DFT results

We ran PBEsol+DMFT on CoCr3 (space group Cmcm) and found that its largest paramagnetic-state d-shell local moment at long times is 0.854 μ_B, its largest instantaneous d-shell magnetic moment is 2.087 μ_B and its quasiparticle mass renormalization is 2.135. We ran PBEsol+DMFT on Ba2FeLaO6 (space group Fm-3m) (remark: not the ground state) and found that its largest paramagnetic-state d-shell local moment at long times is 2.954 μ_B and its largest instantaneous d-shell magnetic moment is 3.208 μ_B. When a Cu atom occupying a Ta lattice site (Cu(Ta)) in M-type gadolinium orthotantalate (space group C2/c) (1 of 4 replaced) is calculated with PBEsol+DMFT, the largest paramagnetic-state d-shell local moment at long times is 0.013 μ_B and the largest instantaneous d-shell magnetic moment is 0.864 μ_B. When the (110) surface of Rh5CoAl4 (space group P4/mmm) (4.2 Å film) is calculated with PBEsol+DMFT, the largest paramagnetic-state d-shell local moment at long times is 1.833 μ_B and the largest instantaneous d-shell magnetic moment is 2.011 μ_B. When the neutral Ti vacancy (V(Ti)) (site 1 of 2) in HfN5Ti2Zr2 (space group I4mm) (cell size N_atoms = 50) is calculated with PBEsol+DMFT, the largest paramagnetic-state d-shell local moment at long times is 0.155 μ_B and the largest instantaneous d-shell magnetic moment is 1.462 μ_B. When a Ni atom occupying a Co lattice site (Ni(Co)) (site 3 of 3) in Co3Fe2Pd (space group P3m1) (16.7% Ni doping) is calculated with PBEsol+DMFT, the largest paramagnetic-state d-shell local moment at long times is 2.134 μ_B and the largest instantaneous d-shell magnetic moment is 2.544 μ_B. When an In atom occupying a Pd lattice site (In(Pd)) in B2 MnPd (1 of 16 replaced) is calculated with PBEsol+DMFT (remark: not the ground state), the largest paramagnetic-state d-shell local moment at long times is 3.980 μ_B and the largest instantaneous d-shell magnetic moment is 4.056 μ_B. When a (0001) surface slab of Fe7Ni2 (slab thickness ca. 7 Å, Miller indices {111} in the underlying cubic lattice, Mn substitution at the outermost Fe positions) is calculated with PBEsol+DMFT, the largest paramagnetic-state d-shell local moment at long times is 3.902 μ_B and the largest instantaneous d-shell magnetic moment is 3.990 μ_B.